With harmonic transition-state theory on RPBE//rev-vdW-DF2, we obtain for the reaction Rh(C2H4)2(acac)* → Rh(CH3C(O)CHC(CH2)O)(C2H4)2* + H* on Rh(111) precovered with 5.7 NH per nm² (1.57 nm² cell, acac: acetylacetonate) (remark: the barrier may be far too high, as the path may not begin at the reactant's lowest pose; may be too fast, as any rise to the separated fragments isn't counted; the reactant is unbound in this method, so this means little) a log10(k_f/s⁻¹) at 200 °C of -18.6, a log10(k_f/s⁻¹) at 300 °C of -13.5 and a log10(k_f/s⁻¹) at 400 °C of -9.9.

With harmonic transition-state theory on RPBE//rev-vdW-DF2, we obtain for the reaction CH3CH2OH* → CH3CHOH* + H* on Ru(0001) precovered with 2.9 PF3 per nm² (1.02 nm² cell) a log10(k_f/s⁻¹) at 200 °C of 5.1, a log10(k_f/s⁻¹) at 300 °C of 6.4, a log10(k_f/s⁻¹) at 400 °C of 7.3 and a log₁₀(k_−1/s⁻¹), reverse step, per site with θ = 1 for each reacting adsorbate, T = 300 °C of 7.2.

Calculations on the reaction SiHCl3* → SiHCl2* + Cl* on Si-terminated PtSi(011) (axes b < a < c) precovered with 3.8 CH3 per nm² (in-plane cell area 1.58 nm²) with harmonic transition-state theory on rev-vdW-DF2 (remark: this method missed its lab check on clean surfaces' barriers; the saddle is mainly another motion than the bond's breaking) yield a log10(k_f/s⁻¹) at 200 °C of 6.5, a log10(k_f/s⁻¹) at 300 °C of 7.4, a log10(k_f/s⁻¹) at 400 °C of 8.1, a log₁₀(k_−1/s⁻¹), reverse step, per site with θ = 1 for each reacting adsorbate, T = 300 °C of -4.4 and a log10(reaction probability per collision from the gas) at 300 °C, site blocking by the layer ignored of -4.6.

Calculations on the dissociation of adsorbed MoOCl4 into adsorbed MoCl4 and O on CO-precovered Mo(321) (7.2 CO per nm²) (in-plane cell area 1.11 nm²) with harmonic transition-state theory on rev-vdW-DF2 (remark: this method missed its lab check on clean surfaces' barriers; the layer rearranges into a higher form than its reference, and a lower one may exist; it may split as it lands; the saddle has no imaginary mode on a rigid slab; may be too fast, as any rise to the separated fragments isn't counted; further bonds break past the saddle) yield a log10(k_f/s⁻¹) at 200 °C of 10.9, a log10(k_f/s⁻¹) at 300 °C of 11.2 and a log10(k_f/s⁻¹) at 400 °C of 11.4.

With harmonic transition-state theory on rev-vdW-DF2, we obtain for splitting of Ir(CH2CHCH2)3* into Ir(CH2CHCH2)2* and CH2CHCH2* on the (111) face of iridium with preadsorbed oxygen at 5.0 × 10¹⁴ cm⁻² (in-plane cell area 1.61 nm²) (remark: this method missed its lab check on clean surfaces' barriers; DFT didn't follow the whole path; may be too fast, as any rise to the separated fragments isn't counted) a log10(k_f/s⁻¹) at 200 °C of 9.9, a log10(k_f/s⁻¹) at 300 °C of 10.4 and a log10(k_f/s⁻¹) at 400 °C of 10.8.

With harmonic transition-state theory on optB88-vdW//rev-vdW-DF2, we obtain for the reaction I2* → 2 I* on Ni/Si-terminated NiSi(111) precovered with 13.0 O per nm² (1.16 nm² cell) (remark: the same calculation in rev-vdW-DF2 missed its lab check on clean surfaces' barriers; the surface itself rearranges; the layer rearranges into a lower form than its reference; an adsorbed state may be short-lived; the layer has a lower arrangement that the search missed; counts from the reactant's rearranged layer; the top may be too high, as its layer is in a higher form than the reactant's; may include a further rebuilding of the surface; only an estimate, as no saddle converged) a log10(k_f/s⁻¹) at 200 °C of 8.3, a log10(k_f/s⁻¹) at 300 °C of 9.0 and a log10(k_f/s⁻¹) at 400 °C of 9.5.

With harmonic transition-state theory on rev-vdW-DF2, we obtain for the reaction SiH3N(CH3)2* → SiH2N(CH3)2* + H* on Si-terminated tetragonal WSi2(112) precovered with 4.8 CH3 per nm² (1.24 nm² cell) (remark: this method missed its lab check on clean surfaces' barriers; the surface itself rearranges; may be too fast, as any rise to the separated fragments isn't counted) a log10(k_f/s⁻¹) at 200 °C of -3.4, a log10(k_f/s⁻¹) at 300 °C of -1.0, a log10(k_f/s⁻¹) at 400 °C of 0.8 and a log10(reaction probability per collision from the gas) at 300 °C, site blocking by the layer ignored of -15.1.

Calculations on the reaction Al(CH3CH(CH2)CH3)3* → Al(CH3CH(CH2)CH3)2* + CH3CH(CH2)CH3* on Al-terminated RuAl(100) precovered with 1.9 Me-amd per nm² (1.61 nm² cell, Me-amd: N,N'-dimethylacetamidinate) with harmonic transition-state theory on rev-vdW-DF2 (remark: this method missed its lab check on clean surfaces' barriers; the barrier may be far too high, as the path may not begin at the reactant's lowest pose; the saddle has no imaginary mode on a rigid slab; may be too fast, as any rise to the separated fragments isn't counted) yield a log10(k_f/s⁻¹) at 200 °C of 7.3, a log10(k_f/s⁻¹) at 300 °C of 8.4 and a log10(k_f/s⁻¹) at 400 °C of 9.2.

Calculations on the reaction Al(CH3CH(CH2)CH3)2* + ZrBr4* → Al(CH3CH(CH2)CH3)2Br* + ZrBr3* on Al-terminated D023-ZrAl3(110) with harmonic transition-state theory on RPBE//rev-vdW-DF2 (remark: further bonds break past the saddle) yield a common logarithm of the rate constant of the forward reaction in s⁻¹ per site, at 200 °C and unit coverages of 6.1, a common logarithm of the rate constant of the forward reaction in s⁻¹ per site, at 300 °C and unit coverages of 7.3, a common logarithm of the rate constant of the forward reaction in s⁻¹ per site, at 400 °C and unit coverages of 8.2 and a log₁₀(k_−1/s⁻¹), reverse step, per site with θ = 1 for each reacting adsorbate, T = 300 °C of 11.3.

Calculations on the reaction HCN* → CH* + N* on Al/Cu-terminated θ-CuAl2(101) with harmonic transition-state theory on RPBE//rev-vdW-DF2 (remark: the surface itself rearranges) yield a log10(k_f/s⁻¹) at 200 °C of 3.0, a log10(k_f/s⁻¹) at 300 °C of 4.8, a log10(k_f/s⁻¹) at 400 °C of 6.0, a log₁₀(k_−1/s⁻¹), reverse step, per site with θ = 1 for each reacting adsorbate, T = 300 °C of 1.2 and a log10 of the fraction of gas-phase collisions with the surface that lead to reaction at 300 °C of -7.1.

Calculations on the reaction Si2H6* → 2 SiH3* on Si-terminated tetragonal MoSi2(112) precovered with 16.9 F per nm² (1.24 nm² cell) with harmonic transition-state theory on rev-vdW-DF2 (remark: this method missed its lab check on clean surfaces' barriers; the surface itself rearranges; the layer has a lower arrangement that the search missed; the layer rearranges into a higher form than its reference, and a lower one may exist; may include a further rebuilding of the surface; only an estimate, as no saddle converged) yield a log10(k_f/s⁻¹) at 200 °C of -28.6, a log10(k_f/s⁻¹) at 300 °C of -21.4 and a log10(k_f/s⁻¹) at 400 °C of -16.3.

With harmonic transition-state theory on rev-vdW-DF2, we obtain for the reaction CH2CH* → C2H2* + H* on Co/Si-terminated CoSi2(110) (remark: this method missed its lab check on barriers) a log10(k_f/s⁻¹) at 200 °C of 6.2, a log10(k_f/s⁻¹) at 300 °C of 7.3, a log10(k_f/s⁻¹) at 400 °C of 8.2 and a log₁₀(k_−1/s⁻¹), reverse step, per site with θ = 1 for each reacting adsorbate, T = 300 °C of 7.7.

With harmonic transition-state theory on RPBE//rev-vdW-DF2, we obtain for the elementary step cyclo[CH2CH2CH2CH2CH2CH2CH2CH]* → cyclo[CH2CH2CH2CH2CH2CH2CHCH]* + H* on the Pt(111) surface a log10(k_f/s⁻¹) at 200 °C of 7.7, a log10(k_f/s⁻¹) at 300 °C of 8.7, a log10(k_f/s⁻¹) at 400 °C of 9.4 and a log₁₀(k_−1/s⁻¹), reverse step, per site with θ = 1 for each reacting adsorbate, T = 300 °C of 5.1.

Calculations on the reaction NiCp(NO)* → Ni(NO)* + (Cp)* on Si-terminated NiSi2(111) precovered with 5.2 I per nm² (in-plane cell area 1.15 nm²) with harmonic transition-state theory on optB88-vdW//rev-vdW-DF2 (remark: the same calculation in rev-vdW-DF2 missed its lab check on clean surfaces' barriers; an adsorbed state may be short-lived; may be too fast, as any rise to the separated fragments isn't counted) yield a log10(k_f/s⁻¹) at 200 °C of 5.0, a log10(k_f/s⁻¹) at 300 °C of 6.4 and a log10(k_f/s⁻¹) at 400 °C of 7.5.

With harmonic transition-state theory on r²SCAN+rVV10//rev-vdW-DF2, we obtain for the reaction Ni(cyclo[CCHCHCHCH])(CH2CHCH2)* → Ni(CH2CHCH2)* + cyclo[CCHCHCHCH]* on Al/Ni-terminated NiAl(110) (remark: the same calculation in rev-vdW-DF2 missed its lab check on barriers; an adsorbate's ring lies on the surface, and has nearly left its metal) a log10(k_f/s⁻¹) at 200 °C of 5.2, a log10(k_f/s⁻¹) at 300 °C of 6.7 and a log10(k_f/s⁻¹) at 400 °C of 7.7.

With harmonic transition-state theory on optB88-vdW//rev-vdW-DF2, we obtain for SiCl4* dissociation to SiCl3* + Cl* on the (10-12) face of Si-terminated TaSi2 carrying 6.5 CH3O per nm² (in-plane cell area 1.53 nm²) (remark: the same calculation in rev-vdW-DF2 missed its lab check on clean surfaces' barriers; the barrier may be too high, as the path starts above the reactants' lowest state; the surface itself rearranges; the layer rearranges into a higher form than its reference, and a lower one may exist; the barrier may be too low, as DFT didn't follow the whole path; may be too fast, as any rise to the separated fragments isn't counted) a log10(k_f/s⁻¹) at 200 °C of 0.3, a log10(k_f/s⁻¹) at 300 °C of 2.6, a log10(k_f/s⁻¹) at 400 °C of 4.2 and a log10(reaction probability per collision from the gas) at 300 °C, site blocking by the layer ignored of -9.7.

With harmonic transition-state theory on RPBE//rev-vdW-DF2, we obtain for Hf(NH2)I3* dissociation to Hf(NH)I3* + H* on the HfN(100) surface exposing both Hf and N a log10(k_f/s⁻¹) at 200 °C of -0.2, a log10(k_f/s⁻¹) at 300 °C of 2.1, a log10(k_f/s⁻¹) at 400 °C of 3.8 and a log₁₀(k_−1/s⁻¹), reverse step, per site with θ = 1 for each reacting adsorbate, T = 300 °C of -3.3.

Calculations on the dissociation of adsorbed H2 into 2 adsorbed H on Al/Rh-terminated RhAl(110) precovered with Cl at 6.9 atoms/nm² (in-plane cell area 1.01 nm²) with harmonic transition-state theory on RPBE//rev-vdW-DF2 yield a log10(k_f/s⁻¹) at 200 °C of 12.8, a log10(k_f/s⁻¹) at 300 °C of 12.9, a log10(k_f/s⁻¹) at 400 °C of 12.9 and a log₁₀(k_−1/s⁻¹), reverse step, per site with θ = 1 for each reacting adsorbate, T = 300 °C of 11.1.

Calculations on the reaction SiHN(CH2CH(CH3)(O))(CH3)2* → dmap* + SiH* on Ni(111) (dmap: 1-dimethylamino-2-propoxide) with harmonic transition-state theory on rev-vdW-DF2 (remark: this method missed its lab check on barriers) yield a log10(k_f/s⁻¹) at 200 °C of 10.8, a log10(k_f/s⁻¹) at 300 °C of 11.2, a log10(k_f/s⁻¹) at 400 °C of 11.5 and a log₁₀(k_−1/s⁻¹), reverse step, per site with θ = 1 for each reacting adsorbate, T = 300 °C of 7.6.

Calculations on the reaction Co(acac)3* → Co(CH3C(O)CHC(CH2)O)(acac)2* + H* on Co/Si-terminated CoSi(100) precovered with 10.2 H per nm² (1.56 nm² cell, acac: acetylacetonate) with harmonic transition-state theory on rev-vdW-DF2 (remark: this method missed its lab check on clean surfaces' barriers; may be too fast, as any rise to the separated fragments isn't counted) yield a log10(k_f/s⁻¹) at 200 °C of 0.5, a log10(k_f/s⁻¹) at 300 °C of 2.1, a log10(k_f/s⁻¹) at 400 °C of 3.2 and a log10(reaction probability per collision from the gas) at 300 °C, site blocking by the layer ignored of -11.3.

Calculations on the reaction of adsorbed NH3 with adsorbed O to form adsorbed NH2 and adsorbed OH on the Al-terminated (10-11) facet of Ni2Al3 with harmonic transition-state theory on r²SCAN+rVV10//rev-vdW-DF2 (remark: the same calculation in rev-vdW-DF2 missed its lab check on barriers) yield a common logarithm of the rate constant of the forward reaction in s⁻¹ per site, at 200 °C and unit coverages of 8.3, a common logarithm of the rate constant of the forward reaction in s⁻¹ per site, at 300 °C and unit coverages of 8.9, a common logarithm of the rate constant of the forward reaction in s⁻¹ per site, at 400 °C and unit coverages of 9.3 and a log₁₀(k_−1/s⁻¹), reverse step, per site with θ = 1 for each reacting adsorbate, T = 300 °C of 8.0.